(010)-oriented SnAu3Mg2Sr3 surface in Amm2, #38, d_slab = 13.5 Å
functional: hybrid DFT (HSE06)
workfunction: 2.79 eV

La5B2N4O2 in P-1, #2, Vac_O (q = 0) defect, 26-atom supercell, referenced to the pure elements
functional: hybrid DFT (HSE06)
remark: doubtful: it includes the strain energy of another functional's geometry
E_form: 6.13 eV

(100)-oriented Al5Cu3 surface in C2/m, #12, d_slab = 4.6 Å
functional: DFT (r2SCAN)
surface energy γ: 1.18 J/m²

Ti2Ni-type RhHf2, Ta_Hf defect (6-fold site), on 1 of 16 sublattice sites
functional: DFT (r2SCAN)
cell length a: 12.27 Å
⟨dNN⟩ (dopant site, 6-fold coordination): 2.699 Å
ΔV_atom/V_atom: -0.864 %

Ti2TaCo8Al in Pmm2, V substituting for Ti (next to 2 Al, 12 Co and 2 Ti), 1 in 4
functional: DFT-PBEsol
substitutional energy: 0.98 eV

ScZrIn in P63/mmc, (10-10) surface, 8.6 Å film
functional: HSEsol+SOC
remark: doubtful: the cells may differ in a second way, such as a distortion that only some of them made, so their differences needn't come from the stated change
DOS within ~0.2 eV of EF: 0.782 states/eV per atom

Rh2B in Pnnm, (001) surface, 9.4 Å film
functional: DFT (r2SCAN)
calculated band-gap energy: 0.00 eV

CoAuS2 in P63/mmc, #194
functional: r2SCAN+rVV10
calculated band-gap energy: 0.53 eV

Cu3PS2Se2 in Fmm2, #42
functional: DFT (r2SCAN)
cell length a: 7.484 Å
b: 7.610 Å
unit cell dimension c: 10.51 Å
ρ_calc: 4.922 g/cc
mean nearest-neighbor separation: 2.212 Å
mean nearest-neighbour (NN) distance of phosphorus for a coordination number of 4: 2.182 Å

(100)-oriented Ga2Au3Y surface in C2/m, #12, d_slab = 15.2 Å
functional: DFT-PBEsol
surface energy γ: 1.16 J/m²

Tl2CSe2S in Cc, #9
functional: mBEEF
remark: doubtful: it includes the strain energy of another functional's geometry
formation energy: -0.02 eV per atom

SnRh2YMgSi in C2/m, #12
functional: hybrid DFT (HSE06)
DOS within ~0.4 eV of EF: 0.359 states/eV per atom

SnZnBa in P63/mmc, #194
functional: DFT (r2SCAN)
DOS within ~0.4 eV of EF: 0.272 states/eV per atom

Zr4N4BrClI2 in Fmm2
functional: rev-vdW-DF2
formation energy: -1.79 eV per atom

IrFe4Cr in F-43m, #216, Co_Ir defect, on 1 of 4 sublattice sites
functional: SCAN+rVV10
remark: doubtful: it includes the strain energy of another functional's geometry
substitutional energy: 0.67 eV

SrSi6 in Cmcm, #63, Ni_Si defect (site 2 of 3), on 1 of 36 sublattice sites
functional: DFT (LDA)
remark: doubtful: it includes the strain energy of another functional's geometry
substitutional energy: -1.22 eV